Within PBEsol, rock-salt SrO (Fm$\bar{3}$m, no. 225) (at 8 GPa) is found to have a lattice constant a of 5.012 Å, a density of 5.467 g/cm³, a mean distance to the nearest neighbour of 2.506 Å, a shortest distance from Sr to its first shell of neighbours of 2.506 Å, a longest distance from Sr to its first shell of neighbours of 2.506 Å and a change in volume of -6.972 %. Measurements on SrO (rock salt, Fm-3m) at ambient pressure find a = 5.14 Å (298 K). Measurements on SrO (rock-salt, Fm-3m) at ambient pressure find a density of 5.1 g/cm³.

HfTiGaC (P$\bar{3}$m1, no. 164) was studied in PET-OMAD-S (machine-learned potential), where its volume equals 14.7 Å³ per atom.

PdIn (Pm$\bar{3}$m, no. 221) (+1% biaxial strain in the (111) plane) was studied in WC, where its density of states within about 0.2 eV of the Fermi level equals 0.359 states/eV per atom, its mean Fermi velocity equals 9.773 10⁵ m/s, its energy relative to the unstrained cell equals 1.580 meV/atom and its mean in-plane stress, positive in tension equals 1.906 GPa.

Li$_{2}$SiS$_{3}$ (Cc, no. 9) was studied in SevenNet-l3i5 (machine-learned potential), where its formation energy equals -1.05 eV per atom.